Crystal	Case	Functional	Remark	Result
elementary step Ta(NH)F4* → Ta(NH)F3* + F* on the N-terminated (10-11) surface of ε-phase TaN	-	rev-vdW-DF2	the barrier may be too low, as DFT didn't follow the whole path	length of the breaking Ta-F bond in the transition state 2.49 angstrom; rigid-slab imaginary frequency at the first-order saddle point, given as a positive number 46 cm^-1; Q_ads^TS (Bader, net) -1.17 e; ZPVE correction to the forward barrier height -0.05 eV
C2H2/H(1 ML, fcc)/Ru(0001)	coverage 0.99 per nm², reacted: C2H3 (with H from the surface, on Ru)	vdW-DF2	not checked against measurements; other products may be lower	reactive adsorption energy relative to the gas-phase molecule (negative = exothermic) -1.12 eV
In(NMe2)3 adsorbed on hydroxylated wurtzite ZnO(10-10), with 3.0 terminal OH, 3.0 bridging OH and 3.0 H2O per nm²	coverage 0.75 per nm², intact	HSE06-D3//r²SCAN+rVV10	not checked against measurements; counts from the monomer, though the vapour can be largely dimers; at best metastable, as a reacted form is lower in r2SCAN+rVV10; a bond of the surface opens	binding energy to the surface (negative if bound) -1.82 eV
pair of neutral Ne and V atoms in vacuum	lowest state identified, spin-unrestricted SCF	scalar-relativistic ωB97M-V	unlike r2SCAN's	N↑ − N↓ at 2.2 Å separation 3; N↑ − N↓ at 2.4 Å separation 3; N↑ − N↓ at 2.6 Å separation 3
amorphous ternary oxide containing gallium and zinc in a mole ratio of 1 to 2	O atom (bonded to 1 Ga and 2 Zn; 2.90 Å from the defect) at an O vacancy holding one H (charge -1; as H on metal; the missing O was bonded to 2 Ga and 1 Zn; nearest metals Ga at 1.6 Å, Ga at 1.7 Å, Zn at 2.1 Å, Zn at 2.6 Å and Zn at 3.5 Å)	r²SCAN	not checked against measurements; a learned potential made the glass; metals trap two of the electrons, and in HSE06 such forms are almost never as stable as charge +1; without the cell's charged background, about 0.2 eV higher per unit of positive charge; with the core hole its sign may differ	initial-state O 1s core-level binding energy shift relative to the O average in the defect-free film -0.28 eV; initial-state O 1s core-level binding energy shift relative to the same atom in the defect-free structure -0.17 eV
the aqueous cleavage of the Ti-N bond of Ti(OH)3-NHTi(OH)3 (a cluster model of the oxidised surface of a nitride of Ti) by Cl⁻	3 further explicit waters, etchant at 1 mol/L, a path on which the metal first binds the new group	ωB97M-V/SMD//B3LYP-D4	this method missed its lab check; the change with temperature is unreliable; a lower path may exist; the metal has fewer neighbors than in many solids, so may react far more easily than its film; the metal may hold too few waters; ωB97M-V's barriers on metals are below measured ones; forms with a further bridge, which can be much lower, were left out	activation free energy at 80 °C (largest rise from the reactants or any earlier minimum) 114.5 kJ mol⁻¹; log10 of the pseudo-first-order Eyring rate constant per bond in s⁻¹ at 80 °C and 1 mol/L etchant -4.1
otherwise clean Ge(001)-(2×1) surface	band of the bend of GeH bonded to three Ge (2 modes per cell) at the reacting site before the step I* + H* → HI(g) (at facing atoms of two dimer rows (Ge-I and Ge-H)), in-plane cell area of 2.6 nm²	r²SCAN+rVV10	not checked against measurements; this method's intensities are noisy on Si and Ge, and weak ones by twofold or more	surface-normal component of the infrared intensity per cell 0.1 km/mol
amorphous In-Ga-Zn oxide (In:Ga:Zn = 1:2:1)	H atom (neighbours Zn at 1.64 Å (which has 3 O), Zn at 1.73 Å (3 O); nearest O at 2.76 and 2.88 Å) at an O vacancy holding one H (charge 0; as H on metal; the missing O was bonded to 1 In and 2 Zn; nearest metals Zn at 1.8 Å, Zn at 1.8 Å, In at 2.6 Å, Ga at 3.3 Å and Ga at 3.7 Å)	r²SCAN	a learned potential made the glass; this form is never the stable one in HSE06	l = 0 component of the spin population in the atom's PAW augmentation sphere 0.010 electrons
organosilicate glass (SiCOH) with CH3/Si = 1 (Si22C22O33H66 model)	reaction Si-CH3 + H2O → Si-OH + CH4 of one molecule with one Si-CH3 bond, scission of one 1.85 Å bond chosen for its low-lying transition state, with 2 O and 2 C around the attacked silicon and 3 H and 1 Si around the leaving carbon, whose other bonds lie 111°, 111° and 113° from it	rev-vdW-DF2 on r²SCAN+rVV10 geometries	barely checked against measurements; the glass is a bond-switching model; probably about 0.2 eV too low, to judge by coupled cluster on molecules	reaction barrier measured from the free molecule and the empty glass 1.59 eV; activation energy E_a from the lowest-energy pre-reaction state at the bond 2.00 eV
MoCl5 adsorbed on Mo(110) precovered with 10.7 H per nm²	1.12 nm² cell	rev-vdW-DF2	the layer rearranges into a higher form than its reference, and a lower one may exist; an adsorbed state may be short-lived; it may split as it lands; a ligand has nearly left the adsorbed molecule	Bader charge on the adsorbate (net) -1.63 e; change in work function due to adsorption 0.61 eV; upper end of the adsorbate's harmonic vibrational spectrum 353 cm^-1
zircon-type hafnium(IV) silicate	H_{i}–N_{O} complex, charge +1, spin 1/2, about C1 symmetry, nucleus: H with 1 N at 1.03 Å and 1 Hf at 2.55 Å, part of the defect, 1.03 Å from the atom with the most spin	PBEsol on HSE06 geometries	this charge is never the stable one	isotropic hyperfine constant a of the ¹H nucleus -33.9 MHz; axial component b of the ¹H hyperfine tensor (with A∥ = a + 2b) 21.6 MHz; spin density integrated over the atom's Voronoi cell 0.028 electrons
gas-phase dissociation RuMeF → RuMe + F	-	r²SCAN-D4//ωB97X-D3(BJ)	not checked against measurements	BDE(0 K) 4.70 eV
beta-gallium sesquioxide	point defect Sr_{Ga}, charge -1, on the Ga site with 6 O at 1.94 to 2.07 Å, atom: O with 2 Ga at 1.78 Å and 1 Sr at 2.26 Å, 2.3 Å from the defect	r²SCAN ΔSCF	such values missed their lab check	O 1s core-level shift relative to the same site in the perfect crystal -1.22 eV; O 1s core-level binding energy shift relative to the average over O sites in the perfect crystal -1.10 eV; initial-state O 1s binding-energy shift with respect to the corresponding site in the pristine crystal -1.38 eV; final-state term of the O 1s CLS (referenced to the equivalent site in the defect-free bulk) 0.16 eV
Cl⁻ formation from gaseous HfCl3(OH) by electron-induced ion-pair dissociation, leaving HfCl2(OH)⁺	-	B2GP-PLYP-D3(BJ)//ωB97X-D3(BJ)	not checked against measurements	thermochemical reaction threshold ΔE(0 K) 9.12 eV
elemental silicon-I	Cu_{i}–Zn_{Si} complex, charge +1, spin 1, about C3v symmetry, nucleus: Si with 4 Si at 2.35 to 2.37 Å, 2.35 Å from the atom with the most spin, mean of 6 alike	PBEsol on HSE06 geometries	the ground state is unsure; probably depends on the cell's size	spin density integrated over the atom's Voronoi cell 0.028 electrons
corundum (aluminum(III) oxide)	point defect Cu_{i}, charge 0, spin 1/2, about C1 symmetry, nucleus: Cu with 6 O at 2.01 to 2.35 Å and 2 Al at 2.12 to 2.28 Å, part of the defect, 2.12 Å from the atom with the most spin	DD-PBE0 on HSE06 geometries	not checked against measurements; this charge is never the stable one	⁶³Cu quadrupole coupling constant C_Q -14.6 MHz
bare (0001) surface of hexagonal La2O3	reaction La* + MoF6(g) → [1 Mo in La's place, with 3 F adsorbed]* + LaF3(g) at a top La atom (originally bonded to 6 O), surface area of 1.20 nm² per cell	r²SCAN+rVV10	not checked against measurements	conversion reaction energy -4.40 eV
H-terminated 4H-SiC(11-20)	neutral Al atom on Si's site, A = 1.07 nm² per surface cell	r²SCAN+rVV10	this method missed its lab check	segregation energy from the fifth atomic layer to the top atomic layer (negative if favourable) 0.39 eV; segregation energy from the fifth atomic layer to the second atomic layer (negative if favourable) 0.10 eV; E_seg (atomic layer 5 → 3, negative if favorable) -0.01 eV; segregation energy from the fifth atomic layer to the fourth atomic layer (negative if favourable) 0.00 eV; segregation energy from the fifth atomic layer to the top atomic layer, with that site's H gone to the gas as ½ H2 (negative if favourable) -0.62 eV
inward transport of carbon atoms at the (100)-oriented palladium surface	C areal density 1.6 nm⁻², initial state: most stable surface site, final state: most stable subsurface site no deeper than 2.15 Å	RPBE on rescaled rev-vdW-DF2 geometries	-	ZPE-uncorrected overall barrier 1.30 eV
natively oxidised molybdenum (modelled by amorphous MoO3 with 4.1 OH per square nanometre) against amorphous HfO2 with 6.7 OH per square nanometre	initial uptake of MoO2Cl2 after the inhibitor 3-hexyne (100 Pa; a full layer wherever it stays), precursor partial pressure 10 Pa	transition-state theory on optB88-vdW//r²SCAN+rVV10 (no better than guessing on published processes)	r2SCAN+rVV10 missed its lab check on sticking probabilities; first steps on ideal surfaces, not a film's selectivity; one patch of a glass that a learned potential made; the limits are for a further step that takes 1 s or no time; this approach missed its lab check on selectivity; uptake on oxidised Mo is rough	lower-bound estimate of the decadic logarithm of the uptake-rate ratio of oxidised Mo to HfO2 at 400 °C -5.2; lower-bound estimate of the decadic logarithm of the uptake-rate ratio of oxidised Mo to HfO2 at 550 °C -4.9; upper limit of log10 of the uptake rate on oxidised Mo over that on HfO2 at 400 °C -2.0; upper limit of log10 of the uptake rate on oxidised Mo over that on HfO2 at 550 °C -2.3
HCl(ads) on Al3Ti(110) with Al termination	-	detailed balance with unit sticking on r²SCAN+rVV10//rev-vdW-DF2	the same calculation in rev-vdW-DF2 missed its lab check on binding energies	log10(k_d/s⁻¹) for desorption at 200 °C 11.4; log10(k_d/s⁻¹) for desorption at 300 °C 11.7; log10(k_d/s⁻¹) for desorption at 400 °C 11.9
gas-phase electron-impact dissociative ionization e + RuCl2 → RuCl⁺ + Cl + 2e	-	r²SCAN-D4//ωB97X-D3(BJ)	not checked against measurements	thermochemical reaction threshold ΔE(0 K) 12.27 eV
selenium vacancy in free-standing single-layer InSe	-	r²SCAN+rVV10 + SOC	such values missed their lab check	(-1/0) charge transition level above the VBM 1.96 eV; (-1/0) charge transition level below the CBM 0.09 eV; vacuum-referenced (0/-1) charge transition level -4.28 eV; (-2/-1) charge transition level above the VBM 2.70 eV; (-2/-1) charge transition level below the CBM -0.65 eV; vacuum-referenced (-1/-2) charge transition level -3.54 eV
uncovered (111) face of CoSi2 with a terminal silicon–cobalt–silicon trilayer	Si atom (bonded to 2 H and 2 I) of intact adsorbed SiH2I2, 0.91 nm⁻² coverage	PBEsol ΔSCF on r²SCAN+rVV10 geometries	its lab check passed, but had no case like this; at best metastable, as a reacted form is lower	Si 2p3/2 core-level binding energy (CLBE, Fermi-level reference, aligned to one measured peak) 100.99 eV; Si 2p3/2 chemical shift referenced to the substrate's own Si 2p3/2 line 1.41 eV
amorphous In-Zn oxide (In:Zn = 1:3)	Zn atom (bonded to 4 O; 3.61 Å from the defect) at an O vacancy (charge 0; the missing O was bonded to 1 In and 3 Zn; nearest metals Zn at 1.4 Å, Zn at 1.8 Å, In at 2.0 Å, Zn at 2.5 Å and Zn at 3.1 Å)	LAK on r²SCAN geometries	such values missed their lab check; a learned potential made the glass; the structure isn't a minimum in HSE06; the sign means little, as η is near 1	C_Q(⁶⁷Zn) 19.6 MHz
single Sc atom on freestanding 1H-WSe2 monolayer with an Se divacancy formed by removing the top and bottom Se atoms of one column	adsorption site, 79-atom periodic sheet	r²SCAN+rVV10	-	HOMO energy referenced to vacuum at the atom-bearing face -4.49 eV; LUMO level, with the atom-side vacuum level as zero -3.78 eV
rutile-structured TiO2 with 2 aluminum substituted for titanium and 1 missing oxygen atom per 8 formula units	most stable configuration found, (100)-oriented film, +1% in-plane biaxial strain, P1 symmetry, axes of the ideal rutile cell, monodomain at 0 K and fixed strain	PBEsol	the same calculation in r2SCAN+rVV10 missed its lab check; undoped rutile TiO2 comes out much too soft	lowest principal value of the static dielectric constant κ 27.0; intermediate principal static dielectric constant 30.6; maximum principal static relative permittivity 90.6
the gas-phase dissociation Si(OMe)2(OiPr) → Si(OMe)2 + OiPr	-	r²SCAN-D4//ωB97X-D3(BJ)	not checked against measurements	BDE(0 K) 2.98 eV
gaseous HfMeCl3⁺	doublet, cation of: trichloro(methyl)hafnium	ωB97X-D3(BJ)	-	zero-point energy 0.984 eV; smallest harmonic wavenumber 68 cm^-1; max. harmonic vib. freq. 3219 cm^-1
O vacancy with 2 added H atoms near the amorphous Al2O3/amorphous In3GaZn2O8 interface	distance from interface 1 into the amorphous In3GaZn2O8: 0.4 Å	HSE06	one site in one model; a lower structure may be missing; not checked against measurements	energy released on binding 2 free H atoms at constant charge +2 5.29 eV
amorphous InGaZnO4 (cooled at 270 K/ps)	O atom (neighbours Ga at 1.87 Å (which has 4 O), Ga at 1.88 Å (4 O), Zn at 2.01 Å (3 O); 2.83 Å from the defect) at an O vacancy (charge +1; the missing O was bonded to 1 In and 3 Zn; nearest metals In at 1.6 Å, Zn at 1.9 Å, Zn at 2.3 Å, Zn at 2.4 Å and Ga at 3.6 Å)	HSE06 on r²SCAN geometries	a learned potential made the glass; this form is never the stable one in HSE06	l = 0 component of the spin population in the atom's PAW augmentation sphere 0.005 electrons; on-site p spin magnetisation within the PAW radius 0.060 electrons
gas-phase dissociative electron attachment e⁻ + Nb(NtBu)Cl3 → Nb(NtBu)Cl2 + Cl⁻	-	B2GP-PLYP-D3(BJ)//ωB97X-D3(BJ)	not checked against measurements	thermochemical reaction threshold ΔE(0 K) 1.19 eV